Calculated properties

At the DFT-r2SCAN level, SrCaMg2Ag4 [R-3m] shows a mean atomic volume of 24.7 Å3/atom.
According to r2SCAN+U, K2Cu(SeO4)2 [P-1] has a mean atomic volume of 17.8 Å3/atom.
According to DFT-r2SCAN, Ti4MoIr3 [I4/mmm] has a mean atomic volume of 14.9 Å3/atom.
At the r2SCAN+rVV10 level, Mg(CH2N5)2·4H2O [P-1] shows a mean atomic volume of 8.5 Å3/atom.
At the r2SCAN+rVV10 level, AgScTe2 [R-3m] shows a mean atomic volume of 26.4 Å3/atom.
At the DFT-r2SCAN level, AgScW2O8 [C2/c] shows a mean atomic volume of 12.3 Å3/atom.
According to DFT-r2SCAN, SrLa2Rh9 [R-3m] has a mean atomic volume of 18.1 Å3/atom.
According to DFT-r2SCAN, RhPdAl4 [C2/m] has a mean atomic volume of 14.3 Å3/atom.